Calculated properties

crystal	symmetry	system	method	result
trigonal Li2CaO2	P-3m1, no. 164	-	r2SCAN	stabilisation energy of the self-trapped hole relative to the delocalised hole 0.46 eV; ε_STH − ε_VBM 1.62 eV
Heusler Co2FeGe	Fm-3m	-	r2SCAN	mass density 8.82 g/cm^3; energy above the convex hull of competing phases -23 meV per atom; E_coh 4.70 eV atom⁻¹; density of states at the Fermi level 0.15 per eV per atom
Si: the Si(001) surface with 1 B, 1 Ge and 1 Si added, structure 1535f4	-	-	our DFT code (PBEsol)	net change in energy since the start 0.23 eV
La2C	R-3m	-	r2SCAN	formation energy per atom -0.22 eV atom⁻¹
(010)-oriented orthorhombic BaPt surface	Cmcm, no. 63	-	r2SCAN+rVV10	vacuum work function 2.14 eV
orthorhombic LaIrSb	Pnma, no. 62	compare: mixture	PBEsol against the same mixture	ΔE vs. competing-phase mixture (PBEsol) 6 meV per atom
monoclinic Rb4Zr6SbTe11	Pm, no. 6	-	r2SCAN	mass density 5.10 g/cm^3; E_coh 4.07 eV atom⁻¹; density of states at the Fermi level 0.385 per eV per atom
polycrystalline Cu containing 0.16% Zr (grain size 80 nm, Σ5(310) boundaries)	-	-	PBE	activation energy Q of the metal in the covered grain boundary 1.36 eV; segregation energy E_seg -1.80 eV
(0001)-oriented rhombohedral CaNi3 surface	R-3m, no. 166	-	PET-MAD (on structures that it relaxed, not DFT)	dissociative adsorption barrier of gas-phase N2 (MLIP, on MLIP-relaxed structures) 0.00 eV; ΔE‡(N2* dissociation, MLIP//MLIP) 1.15 eV
monoclinic La4N2Te3	C2/m, no. 12	-	r2SCAN	formation energy per atom -1.88 eV atom⁻¹
trigonal Ra2CaF6	P-3, no. 147	-	r2SCAN	cell volume per atom 17.4 Å^3/atom
(100)-oriented tetragonal Mg2GeSe4 surface	I-4, no. 82	-	r2SCAN+rVV10	semilocal IP 7.44 eV; semilocal EA 5.34 eV
hexagonal RbLaO2	P63/mmc, no. 194	-	HSE06	calculated smallest direct band-gap energy Eg,dir 5.03 eV
CCH|Si1Ge2Si1|NC at −2% strain with 19×10¹² electrons per cm²	-	-	our DFT code (LDA, charged gate)	Stark shift of the band gap -45 meV; gate electrode voltage 3.87 V; capacitive equivalent oxide thickness (CET) 1.88 nm
Zn-doped (10^19.7 cm⁻³) GaSb alloyed with 20% GaAs and grown at 550 °C with an anion share of 0.42	-	-	VASP (PBEsol with hybrid band edges)	log10 of the hole concentration in cm⁻³ 19.70; EA − EV 0.0130 eV; dopant supersaturation -0.122 eV
(100)-oriented G-phase MnAl12 surface	-	-	r2SCAN	surface energy 1.21 J m⁻²